DFT results

At the DFT-r2SCAN level, an O atom (bonded to 2 In and 2 Zn; 2.98 Å from the defect) at an O vacancy holding one H (charge -1; as H on metal; the missing O was bonded to 1 In, 1 Ga and 1 Zn; nearest metals In at 1.6 Å, Ga at 1.7 Å, Zn at 2.5 Å, Zn at 2.7 Å and Ga at 3.7 Å) in amorphous InGaZnO4 (remark: such values missed their lab check; a learned potential made the glass; metals trap two of the electrons, and in HSE06 such forms are almost never as stable as charge +1; the sign means little, as η is near 1) shows a ¹⁷O C_Q of 1.04 MHz and an electric field gradient asymmetry parameter of 0.92.